Formula	Case	Theory	Crystal volume per cation-sublattice site [Å3]	Average polar distortion amplitude per anion, measured from the fluorite positions [Å]	Mean of the two in-plane normal stresses (positive in tension) [GPa]
ferroelectric Pca21-phase HfO₂ with uncompensated V_O (3.12% of O sites)	(111) epilayer, biaxial strain ε_∥ = -2%, cell contents Hf₃₂O₆₂	r²SCAN+rVV10	32.13	0.317	-9.0